Q: What does r2SCAN+rVV10 give for BaWO4(001)/Cu2WS4(001)?
A: The work per unit area to separate the interface into two free surfaces is 0.377 J m⁻², the minimum atom–atom distance between film and substrate is 3.05 angstrom and the interface dipole potential is 0.280 eV.

Q: What does DFT-r2SCAN give for CaSr2O3 (P-3m1)?
A: The magnetization M is 0.0 μ_B/atom.

Q: What does r2SCAN+rVV10 give for Nb5Te4(100)/MgB9N(10-11)?
A: The minimum atom–atom distance between film and substrate is 2.27 angstrom and the interface dipole potential is -0.426 eV.

Task: estimate the r2SCAN+rVV10 result for Hf2Si(211)/TlBiTe2(10-14) (remark: this method failed a lab check: work of separation).
Answer: work per unit area to separate the interface into two free surfaces 1.90 J m⁻²

Task: estimate the r2SCAN+rVV10 result for Fm-3m Ag(100) on Fdd2 Sr3P4(100), fit 3.
Answer: minimum atom–atom distance between film and substrate 2.49 angstrom

Task: estimate the r2SCAN+rVV10 result for I4/mmm Na4OI2(001) on F-43m InSb(100).
Answer: work per unit area to separate the interface into two free surfaces 0.387 J m⁻², minimum atom–atom distance between film and substrate 3.24 angstrom and interface dipole potential -0.844 eV

Q: What does r2SCAN+rVV10 give for Ag(111)/ErNiSb(110)?
A: The minimum atom–atom distance between film and substrate is 2.64 angstrom and the interface dipole potential is 0.742 eV.

Task: estimate the r2SCAN+rVV10 result for TiN(100)/cubic BN(110) (remark: this method failed a lab check: work of separation).
Answer: work per unit area to separate the interface into two free surfaces 0.628 J m⁻²

Task: estimate the DFT-r2SCAN result for the (10-11) face of hexagonal GaInO3 (P63/mmc).
Answer: surface energy σ 1.4 J m⁻²

Task: estimate the r2SCAN+rVV10 result for HfH2(101)/Ar(110).
Answer: minimum atom–atom distance between film and substrate 3.26 angstrom and interface dipole potential 0.189 eV

Q: What does r2SCAN+rVV10 with HSE06 band edges give for Ni(001) on CaMoO4(001) (scheelite structure)?
A: The n-SBH is 0.719 eV.

Task: estimate the r2SCAN+rVV10 result for W2C(101)/rhombohedral InSe(0001).
Answer: minimum atom–atom distance between film and substrate 2.56 angstrom and interface dipole potential -0.638 eV

Q: What does r2SCAN+rVV10 with HSE06 band edges give for a BiI3(0001)/Bi2Te3(0001) junction?
A: The valence band offset of BiI3 with respect to Bi2Te3 is -1.36 eV and the conduction band offset of BiI3 with respect to Bi2Te3 is 0.383 eV.

Q: What does r2SCAN+rVV10 with HSE06 band edges give for a ZnTe(110)/BaSe(100) junction?
A: The valence band offset of ZnTe with respect to BaSe is 0.847 eV and the conduction band offset of ZnTe with respect to BaSe is 0.213 eV.

Task: estimate the r2SCAN+rVV10 result for CrN(100)/MgF2(101).
Answer: work per unit area to separate the interface into two free surfaces 1.02 J m⁻², minimum atom–atom distance between film and substrate 2.05 angstrom and interface dipole potential 0.0505 eV

Q: What does DFT-r2SCAN give for MgNbRu2 (P4/mmm)?
A: The compression modulus is 176 GPa.